DFT results

| Compound | Space group | System | Theory | Remark | Result |
|---|---|---|---|---|---|
| ZrHf4C2N3 | C2/m | (100) slab, t_film = 14.0 Å | r²SCAN | - | density of states within about 0.2 eV of the Fermi level 0.246 states/eV per atom |
| Mg7Ga4 | P-6m2 | Pb substituting for Ga (11-fold site), 1 in 12 | r2SCAN+SOC | - | substitution energy 0.40 eV |
| CoPdAg2F6 | P-1 | - | GGA-PBEsol | - | elastic Debye temperature 246.7 K |
| Cu2Pt3Ba | P6/mmm | - | GGA-PBEsol | - | density of states within about 0.4 eV of the Fermi level 0.518 states/eV per atom |
| spinel V2MgO4 | - | Ca_{V}, Ca doping level: 12.5% | vdW-DF | not the ground state | density of states within about 0.4 eV of the Fermi level 0.520 states/eV per atom; spin polarisation near the Fermi level 96.53 %; net spin moment of the cell 13 μB; largest spin moment on one atom 1.767 μB |
| ULi4O5 | I4/m | (110) slab, t_film = 14.2 Å | GGA-PBEsol | - | surface energy 0.54 J/m2 |
| SrCuGa2Al | I-4m2 | Si substituting for Ga, 1 in 10 | r²SCAN | - | substitution energy -0.07 eV |
| D022 Ni3Mo | I4/mmm | - | r²SCAN | - | energy of formation -0.03 eV/atom |
| InGa6As6Sb | Cm | neutral Ga vacancy (site 3 of 6), 42-atom cell, from the pure elements | GGA-PBEsol | doubtful | defect formation energy 3.15 eV |
| Ca4Zn3Cu3Al2 | Pm | - | PET-MAD-S 1.6 (machine-learned potential) | - | energy of formation -0.26 eV/atom |
| BiBr3 | R-3 | - | r2SCAN+D3(BJ) | - | shear modulus (Hill average) 5.70 GPa; Young's modulus (Hill average) 14.56 GPa; elastic constant C11 22.58 GPa; elastic constant C12 9.84 GPa; elastic constant C13 4.77 GPa; elastic constant C33 16.75 GPa |
| AgCa2 | Pnma | (110) slab, t_film = 7.1 Å | GGA-PBEsol | - | surface energy 0.72 J/m2 |
| Fe2NbZrAs2 | Pmn21 | - | r²SCAN | - | density of states within about 0.4 eV of the Fermi level 0.658 states/eV per atom |
| AlV2ScO6 | R3 | Ge_{Al}, on 1 of 4 sublattice sites | r2SCAN+rVV10 | - | spin polarisation near the Fermi level 100 %; net spin moment of the cell 17 μB; largest spin moment on one atom 1.790 μB |
| PtTe5 | P2/m | - | GGA-PBEsol | - | energy of formation -0.18 eV/atom |
| ordered Cs0.5Rb0.5C | Pnma | - | r²SCAN | - | calculated widest gap near the Fermi level 3.815 eV; calculated gap between filled and empty levels 3.815 eV |
| AlRu2Si | P4/mmm | (110) slab, t_film = 8.3 Å | HSE | - | calculated band gap 0.00 eV |
| ordered BeSe0.5Te0.5 | P-4m2 | O_{i}⁰, simulation box of 32 atoms | HSE | - | calculated widest gap near the Fermi level 2.269 eV; calculated gap between filled and empty levels 2.269 eV |
| MgTiAu4 | Cmmm | (010) surface, 8.6 Å film | r²SCAN | - | mean distance to the nearest neighbour 2.780 Å; shortest distance between two atoms 2.749 Å |
| ordered PbS0.625Se0.375 | P2/m | P_{Se} (site 1 of 2), on 1 of 6 sublattice sites | r²SCAN | doubtful | substitution energy 1.95 eV |
| CoBaSO | P21/m | Sr_{Ba}, on 1 of 8 sublattice sites | GGA-PBEsol | - | calculated gap between filled and empty levels 0.055 eV |
| HfGe2 | Cmcm | (100) slab, t_film = 9.5 Å | GGA-PBEsol | doubtful: the cell's symmetry or starting geometry may have kept it from a lower structure | work function 4.53 eV |
| ZrTiAg | I4mm | (100) surface, 9.3 Å film | HSE12+SOC | - | work function 3.32 eV |
| Pt2RhB | Pmmn | - | GGA-PBEsol | - | energy of formation -0.20 eV/atom |